Calculated properties

SiO2 on Si(111) (model 2), O atom (bonded to 1 H at 0.96 Å and 1 Si at 1.65 Å with an angle of 116°; 0.7 Å into the amorphous SiO2 from the interface) in a stack by r2SCAN ΔSCF on HSE06 geometries (remark: atoms' shifts narrowly missed their lab check; one small model of the interface) → E<sub>B</sub> − ⟨E<sub>B</sub>⟩ for O 1s (average taken inside the amorphous SiO<sub>2</sub>) -1.08 eV
gas-phase reaction AlH2(iPr-amd) → AlH2(CH3) + CH3CH(CH3)NCNCH(CH3)CH3, iPr-amd: N,N'-diisopropylacetamidinate by transition-state theory on CCSD(T)//PBE0-D3(BJ) with Lindemann falloff (remark: the same calculation in ωB97M-V missed its lab check on main-group rates; the saddle lies below the separated products; a bond opens before this saddle, over an unknown barrier) → decadic logarithm of the maximum rate coefficient in s⁻¹ at 300 °C in 100 Pa of N<sub>2</sub> -9.6
Si0.5Ge0.5(100)-(2×1), with one F on each dimer atom, etch step (*Ge)2(*SiF)GeF + HF(g) → (*Ge)(*SiF)GeF2 + *GeH (HF breaking the Ge-Ge back bond), 1.22 nm² cell by rev-vdW-DF2//r2SCAN+rVV10 (remark: not checked against measurements; one random arrangement of the alloy) → adsorption energy before reaction (negative if bound) -0.49 eV, energy of reaction, separated reactants to product 0.14 eV
cation-deficient rocksalt Zn<sub>0.67</sub>Mg<sub>0.33</sub>O with 8.33% Y and 4.17% compensating vacancies on the cation sublattice, zero external stress, random alloy modelled by one Zn<sub>26</sub>Mg<sub>16</sub>Y<sub>4</sub>O<sub>48</sub> SQS by DFT (LDA) (remark: not checked against measurements) → a-axis lattice parameter 4.254 angstrom
α-Al<sub>2</sub>O<sub>3</sub>, oxygen-oxygen pair (O<sub>i</sub>–O<sub>i</sub>), charge +1, spin 1/2, about C1 symmetry, nucleus: Al with 5 O at 1.77 to 2.11 Å, 2.48 Å from the atom with the most spin by DFT-HSE06 (remark: the isotropic part lacks core polarization) → a<sub>iso</sub>(²⁷Al) -2.23 MHz, ²⁷Al dipolar hyperfine coupling b (A<sub>∥</sub> = a<sub>iso</sub> + 2b) 0.85 MHz
gaseous Ni(NH2)⁻, triplet, anion of: amidonickel by PBE0-D3(BJ)//ωB97X-D3(BJ) (remark: the singlet is spin-contaminated, so the true gap is probably about twice this; a ground state's spin is unsure) → relative electronic energy of the singlet (triplet = 0) 0.20 eV
trisilylamine adsorbed on amorphous HfO2 with 6.7 OH per nm², molecular adsorption, coverage 0.84 nm⁻² by HSE06-D3//r2SCAN+rVV10 (remark: not checked against measurements; one small patch, and a learned potential made the glass) → adsorption energy E<sub>ads</sub> (negative = exothermic) -1.11 eV
BP in No. 216, interstitial-type Frank partial dislocation, Burgers vector 1/3⟨111⟩, line along ⟨110⟩, fault plane (111), core structure: 5/7 ring, with every atom fourfold, dipole array with cores 16 Å apart by dielectric-dependent r2SCAN hybrid on r2SCAN geometries (remark: the same calculation in r2SCAN missed its lab check; the cell has little or no gap, so it may not be converged; an electronic state is unsure) → core energy relative to the lowest-energy core structure in r2SCAN, average of the B and P cores 0.034 eV/Å